Calculated properties

Formula	Space group	System	Theory	Result
ScBi3S6	P21/m	(001) surface, 11.0 Å film	GGA-PBEsol	mean NN distance 2.600 Å; distance between the top and bottom atomic planes of the slab 9.258 Å; minimum interatomic distance 2.544 Å
AsNb$_3$P$_2$	Fdd2, orthorhombic	(0 1 0) surface, 7.1 Å slab	r²SCAN	mean NN distance 2.475 Å; distance between the top and bottom atomic planes of the slab 6.070 Å; minimum interatomic distance 2.379 Å
Br$_2$Se$_2$Zr	P$\bar{1}$, triclinic	2D sheet, number of layers: 1	HSE06+D3	mean NN distance 2.559 Å; thickness t measured between outermost atomic centres 4.257 Å; a 6.809 Å; lattice parameter b 12.42 Å
STeY$_2$	R3m, rhombohedral	(11$\bar{2}$0) surface, 9.9 Å slab	r²SCAN	mean NN distance 2.767 Å; distance between the top and bottom atomic planes of the slab 8.653 Å; minimum interatomic distance 2.629 Å